Calculated properties

r²SCAN+U and HSE06 predicts that cubic Ag2 F6 Mg1 Ni1 in No. 225 (remark: has imaginary modes) has an ε∞ of 2.57, a refraction index of 1.60, a linear birefringence of 0.000, a sub-bandgap reflectance of 0.054, an optical polarizability of 9.97 Å³ per formula unit and a maximum polar-mode LO frequency ωLO of 592 cm⁻¹.

HSE06+SOC gives orthorhombic Ba1 Ge2 Li1 in No. 62 a number density of carriers of each sign without doping at 300 K of 2.1e+21 cm^-3, a number density of carriers of each sign without doping at 600 K of 2.1e+21 cm^-3 and a number density of carriers of each sign without doping at 900 K of 2.2e+21 cm^-3.

r²SCAN and r²SCAN+rVV10 predicts that rhombohedral Mg4 Se5 Zn1 in No. 160 has a static dielectric constant ε0 of 7.2.

HSE06+SOC predicts that electron carriers in triclinic Ba2 Te3 in No. 2 has a thermopower S with 1e+18 carriers/cm³ at 900 K of -646 μV/K, a thermopower S with 1e+19 carriers/cm³ at 900 K of -449 μV/K, a thermopower S with 1e+20 carriers/cm³ at 900 K of -256 μV/K and a thermopower S with 1e+21 carriers/cm³ at 900 K of -96 μV/K.